First-principles data

bixbyite In2O3 (Ia-3), Si–N defect pair (Si_In–N_O), charge state +3, total spin 1/2, In site with CN = 6 (avg. In–O 2.19 Å), point group ≈ C1 by PBEsol on HSE06 geometries → total net spin on indium atoms 0.02 electrons, total net spin on nitrogen atoms 0.65 electrons, total net spin on oxygen atoms 0.32 electrons, total net spin on silicon atoms 0.00 electrons
Si-I, In-vacancy complex (V_Si–In_Si), spin-1/2 defect with charge 0, near-C_2h configuration by r2SCAN on HSE06 geometries (remark: sensitive to the k-mesh) → total net spin on indium atoms -0.01 electrons, total net spin on silicon atoms 1.01 electrons